Calculated properties

formula  space group  system  method  mean radial displacement of the defect's first coordination shell (positive outward) [Å]  maximum change in position of a host atom [Å]
Nb2Mo3S7Se3  Cm  neutral Nb-on-Mo antisite (next to 3 S and 3 Se), 45-atom cell  r2SCAN+D3(BJ)  0.039  0.050